DFT-r2SCAN run on (0001) Ca₃CrN₃ surface [#176], no spin finished: surface energy = 0.82 J/m²
DFT-r2SCAN run on PbLa7GaAl7O24 [P1], (1-10) surface (remark: may be polar) finished: surface energy = 1.42 J/m²
DFT-r2SCAN run on (101) AcRu₂Ge₂ surface [#129] finished: surface energy = 1.44 J/m²
DFT-r2SCAN run on (110) Bi₂Ge₂O₇ surface [#227] (remark: may be polar) finished: surface energy = 0.86 J/m²
DFT-r2SCAN run on (111) CaB₃N surface [#14] finished: surface energy = 1.52 J/m²
DFT-r2SCAN run on (022̄1) Ti₇WRu₆ surface [#148] finished: surface energy = 3.03 J/m²
DFT-r2SCAN run on Si3Te2O12 [R-3], (0001) surface finished: surface energy = 1.17 J/m²
DFT-r2SCAN run on (113̄) Hf₂V₂Si₃ surface [#14] finished: surface energy = 2.45 J/m²
DFT-PBEsol run on (411) Mg₁₃Cd₄Al₁₂ surface [#217] finished: surface energy = 0.81 J/m²
DFT-r2SCAN run on (111) WRu₂Ir surface [#123] finished: surface energy = 2.80 J/m²
DFT-r2SCAN run on ZrTi2O6 [P1], (110) surface finished: surface energy = 1.26 J/m²
DFT-r2SCAN run on Sc7CrO12 [C2/c], (110) surface finished: surface energy = 1.47 J/m²
DFT-r2SCAN run on (112̄3) NiPt₃Al₄ surface [#146], no spin finished: surface energy = 1.83 J/m²
DFT-r2SCAN run on (110) LaTmO₂Te surface [#107] finished: surface energy = 1.05 J/m²
DFT-r2SCAN run on (001) CuZn₃Zr₄N₈ surface [#8] finished: surface energy = 1.55 J/m²
DFT-r2SCAN run on (106) SrLa₂Ga₂O₇ surface [#40] finished: surface energy = 1.30 J/m²